DFT results

Cd1 In1 N4 P1 Zn1 (Pc) / r2SCAN+D4 (remark: doubtful: it includes the strain energy of another functional's geometry) / heat of formation -0.38 eV per atom
ScYPt2 (P4/mmm) / RPA@r2SCAN / heat of formation -1.22 eV per atom
ordered Sn0.2Si0.8C (I-4) / DFT (PBEsol) / heat of formation -0.04 eV per atom
Al2 O4 Zn1 (Imma) / r2SCAN+D4 / heat of formation -2.82 eV per atom; vs experimental value: Al2 O4 Zn1 (gahnite, Fd-3m): formation enthalpy -493.6 kcal/mol (298 K)
ordered InAs0.875Sb0.125 (P-4m2) / PET-OMat-S+D3(BJ) (machine-learned potential) / heat of formation -0.14 eV per atom
In3AlN3Sb (Pmm2) / SCAN (remark: doubtful: it includes the strain energy of another functional's geometry) / heat of formation -0.05 eV per atom
Heusler Ni2CuSb / HSE06 hybrid DFT / heat of formation -0.19 eV per atom
BSe (P-3m1) / r2SCAN+rVV10 / heat of formation -0.22 eV per atom
Ag1 Ca3 In2 (P4/mmm) / LAK / heat of formation -0.43 eV per atom
Cd1 Mg1 O3 Zn1 (Imm2) / optPBE-vdW / heat of formation -1.87 eV per atom
Hg1 In2 Se2 Te2 (P2) / DFT (PBEsol) / heat of formation -0.34 eV per atom
Ge1 Na2 Se1 Te1 (P21/m) / DFT-LDA (remark: doubtful: it includes the strain energy of another functional's geometry) / heat of formation -0.63 eV per atom
La4Pt4Bi3Sb (Imm2) / HSE06 hybrid DFT / heat of formation -1.21 eV per atom
Cs2 I3 K1 (P-3m1) / r2SCAN meta-GGA / heat of formation -1.86 eV per atom
Ba1 Li4 Sb2 (R-3m) / r2SCAN+rVV10 / heat of formation -0.92 eV per atom
Cu1 Ga1 Mg4 (I422) / r2SCAN meta-GGA / heat of formation -0.11 eV per atom